First-principles data

ordered NbW0.5Mo0.5Se4 (Imm2), biaxially strained by +1% in the (010) plane / PBE+D3(BJ) / distance from tungsten to the furthest atom in its first coordination sphere: 2.553 Å / strain perpendicular to the (010) plane: -0.387 %
NbWO4 (Cmmm), -0.8% biaxial strain in the (001) plane / DFT (PBE) / distance from tungsten to the furthest atom in its first coordination sphere: 2.050 Å / strain perpendicular to the (001) plane: 0.690 %
W5Co (Cmmm), 7.5 GPa / DFT (PBEsol) / distance from tungsten to the furthest atom in its first coordination sphere: 3.146 Å / volume change: -2.356 %
ordered W0.75Mo0.25 (P2/m), +1.5% [100] uniaxial strain / DFT (PBEsol) / distance from tungsten to the furthest atom in its first coordination sphere: 2.778 Å / strain averaged over the two transverse directions: -0.440 %
W2MoO9 (Cmmm), -1.2% [010] uniaxial strain / DFT (PBEsol) / distance from tungsten to the furthest atom in its first coordination sphere: 1.912 Å / strain averaged over the two transverse directions: 0.167 %
ordered W0.5Mo0.5S2 (Pm), biaxially strained by -1.2% in the (001) plane / PBE+D3(BJ) / distance from tungsten to the furthest atom in its first coordination sphere: 2.760 Å / strain perpendicular to the (001) plane: 1.198 %
ordered Mo0.5W0.5Te2 (C2/m), +1.2% [010] uniaxial strain / rev-vdW-DF2 / distance from tungsten to the furthest atom in its first coordination sphere: 2.742 Å / strain averaged over the two transverse directions: -0.248 %
ordered Hf0.5Ti0.5WO4 (Pm), -1% [010] uniaxial strain / DFT (PBEsol) / distance from tungsten to the furthest atom in its first coordination sphere: 2.074 Å / strain averaged over the two transverse directions: 0.309 %
NbW3S7Se (Pm), +1% biaxial strain in the (001) plane / PBE+D3(BJ) / distance from tungsten to the furthest atom in its first coordination sphere: 2.546 Å / strain perpendicular to the (001) plane: -0.263 %
TiWO5 (Amm2) / DFT (PBE) / distance from tungsten to the furthest atom in its first coordination sphere: 2.024 Å
WMo2N3 (C2/m), +2.4% [001] uniaxial strain / DFT (PBEsol) / distance from tungsten to the furthest atom in its first coordination sphere: 2.174 Å / strain averaged over the two transverse directions: -0.631 %
Ta2WS6 (Cm), biaxially strained by +2.25% in the (001) plane / PBE+D3(BJ) / distance from tungsten to the furthest atom in its first coordination sphere: 2.436 Å / strain perpendicular to the (001) plane: -0.697 %
W6C5 (C2/m), +0.5% [100] uniaxial strain / DFT-LDA / distance from tungsten to the furthest atom in its first coordination sphere: 2.272 Å / strain averaged over the two transverse directions: -0.136 %
ordered W0.5Mo0.5O3 (Pmm2), biaxially strained by -1.2% in the (001) plane / DFT (PBE) / distance from tungsten to the furthest atom in its first coordination sphere: 1.899 Å / strain perpendicular to the (001) plane: 1.694 %
CoWP (Pnma) / DFT (PBE) / distance from tungsten to the furthest atom in its first coordination sphere: 3.096 Å
ordered W0.5Mo0.5 (Pmm2), -2.4% [010] uniaxial strain / DFT (PBEsol) / distance from tungsten to the furthest atom in its first coordination sphere: 2.748 Å / strain averaged over the two transverse directions: 0.793 %